First-principles data

We ran DFT (PBEsol) on the band of the twist of CH2 bonded to C and N (mixed with the wag of CH2 bonded to C and N; one mode per cell) at the reacting site after the step (O)2Hf(NEtMe)2* + H2O → (O)2Hf(NEtMe)(OH)* + HNEtMe (earlier: Hf(NEtMe)4 binds at O-H and loses NEtMe as HNEtMe, then the grafted group loses NEtMe as HNEtMe to another O-H) on OH-terminated amorphous SiO₂ (4.1 OH nm⁻²) (simulation cell of 1.5 nm²) (remark: not checked against measurements; one small patch, and a learned potential made the glass; the product may have lower forms; rough, from few k-points) and found that its in-plane infrared intensity Ix + Iy per cell is 7.4 km/mol.